When MgPd4Au (Cmmm) is calculated with r²SCAN, the electronic density of states N(E_F) with SO coupling is 0.59 per eV per atom.